SrAgSi3 (No. 107), +1.2% biaxial strain in the (110) plane; PBEsol; calculated E_gap: 0.00 eV